The (20-1) surface of Bi2AsS2 in C2/m (ending in Bi over S, from the bulk band edges) was studied in DFT-HSE06, where its ionization potential equals 4.22 eV.

The (001) facet of La3Os2O10 (lanthanum osmium oxide) in C2/m (terminated by Os over 2 O, O, O, 2 La, O, O, 2 O, Os and O, from the bulk band edges) was studied in DFT-r2SCAN, where its ionization potential equals 6.29 eV.

the CaFe2O7B2(0001) surface in R32 (terminated by half a plane of Ca over O3B, from the bulk band edges) was studied in r²SCAN+U, where its ionization potential equals 4.93 eV.

the Cd2TeSe(110) surface in I-42d (terminated by Cd over TeSe, from the bulk band edges) was studied in r²SCAN+rVV10, where its ionization potential equals 5.71 eV.

Within DFT-r2SCAN, the Ag3RhP2O8(110) surface in C2/m (terminated by AgO (out of AgPO) over P (out of AgPO) and 2 O, from the bulk band edges) is found to have an ionization potential of 5.96 eV.

the LiCa2C3H(110) surface in P4/mbm (terminated by half a plane of Li2H2 over Ca, from the bulk band edges) was studied in DFT-HSE06, where its ionization potential equals 2.02 eV.

Within DFT-r2SCAN, the (21-30) facet of Mg2Sn3O8 (magnesium tin oxide) in P6_3mc (terminated by O over half a plane of O and Sn2O2, from the bulk band edges) is found to have an ionization potential of 6.91 eV.

the chalcopyrite ZnGeSb2(110) surface (terminated by ZnGeSb2 over ZnGeSb2, from the bulk band edges) was studied in r²SCAN+rVV10, where its ionization potential equals 4.63 eV.

Within DFT-HSE06, the (01-12) facet of magnesium hexafluorotitanate (MgTiF6) in R-3 (terminated by F over 2 F, from the bulk band edges) is found to have an ionization potential of 11.76 eV.

the CaAs2O6(0001) surface in P-31m (terminated by half a plane of Ca over 3 O, from the bulk band edges) was studied in DFT-r2SCAN, where its ionization potential equals 4.90 eV.

the Ag2BaGeSeS3(11-1) surface in P1 (terminated by Ag over 2 S, from the bulk band edges) was studied in r²SCAN+rVV10, where its ionization potential equals 4.74 eV.

Within DFT-HSE06, the (230) surface of Mg2GaPN4 in Pmn21 (ending in MgGa (out of Mg4Ga2P2N4) over N, N, Mg3GaP2N4 (out of Mg4Ga2P2N4) and N, from the bulk band edges) is found to have an ionization potential of 5.01 eV.